Computed values

According to r2SCAN meta-GGA, HfCu2SeS2 in C2/m, monoclinic has a hydrostatic bulk modulus of 53.5 GPa.
According to r2SCAN meta-GGA, Ba3CdTa2O9 in P-3m1 has a hydrostatic bulk modulus of 146 GPa.